rev-vdW-DF2 run on cyclo[CCHCHCHCH] adsorbed on Si/Ti-terminated C54-TiSi2(131) (axes a < b < c) finished: closest C(ads)–Si(surf) contact = 1.89 Å, closest C(ads)–Ti(surf) contact = 2.29 Å, longest intra-adsorbate C-C bond length = 1.45 Å, C-H bond length of the adsorbed species = 1.09 Å
PBEsol ΔSCF on r2SCAN geometries run on 4H-silicon carbide [P63mc], oxygen dopant on a carbon site paired with an aluminum dopant on a silicon site, 4H polytype, charge -1, on the Si site with 4 C at 1.88 to 1.89 Å and the C site with 4 Si at 1.88 to 1.90 Å, atom: O with 2 Si at 1.71 to 1.75 Å and 1 Al at 1.91 Å, part of the defect (remark: such values missed their lab check) finished: O 1s BE shift referenced to the oxygen-on-carbon defect with charge +2 = -2.52 eV
r2SCAN on HSE06 geometries run on MgO [Fm-3m], Ga on Mg's site next to Sc on Mg's site, charge +1, spin 1/2, about C2v symmetry, nucleus: O with 1 Ga at 2.02 Å and 5 Mg at 2.11 to 2.15 Å, 2.02 Å from the atom with the most spin, mean of 2 alike (remark: this charge is never the stable one) finished: ¹⁷O CQ = -1.99 MHz, spin-up minus spin-down electron count in the atom's Voronoi cell = 0.055 electrons
r2SCAN meta-GGA run on zirconium diboride [P6/mmm], migration of the lithium interstitial (remark: not checked against measurements; may not be converged with the cell's size) finished: formation energy of the highest transition state for Li migration, referenced to bulk Li = 6.80 eV